Calculated properties

Crystal & Case & Functional & Remark & Site-averaged In 3d CLS (6 In sites, site BE minus mean In BE in the defect-free film) [eV] & Minimum In 3d core-level binding-energy shift over 6 In sites (relative to the In mean in the defect-free film) [eV] & In 3d core-level binding energy shift relative to the In average in the defect-free film (maximum over 6 sites where the atom is In) [eV] & 1-sigma scatter of the In 3d core-electron binding energy shift (ΔCEBE) across 6 sites where the atom concerned is indium [eV] \\
\hline
low-density amorphous InGaZnO4 (5.53 g/cm³) & nearest metal to an H on metal at an O vacancy holding two H (charge 0) & LAK ΔSCF on r²SCAN geometries & not checked against measurements; a learned potential made the glass; some sites aren't minima in HSE06 & 0.06 & -0.18 & 0.18 & 0.13 \\